Computed values

Calculations on a surface O atom (bonded to 3 Zr; 2.5 Å below the surface's top heavy atom; one of 3 alike) of bare monoclinic ZrO2(-111) with r²SCAN+rVV10 yield a smallest bond length d(O–Zr) of 2.00 angstrom and a max. O-Zr bond distance of 2.21 angstrom.